First-principles data

BaV3B4O12 [P1, #1] by r²SCAN+U => volume 10.5 Å³/atom
calcium bismuth fluoride (Ca2BiF) [P21/c, #14] by r²SCAN+rVV10 => nearest neighbours (Ca–F) 2.27 Å, nearest neighbours (Ca–Bi) 3.18 Å